formula  space group  theory  bulk modulus B [GPa]
BeRh2Ca2  C2/c, no. 15  DFT (r2SCAN)  76